Simulation summary

1. Ag2CuInSe4 (space group #121): r2SCAN N(E_F) 0.50 per eV per atom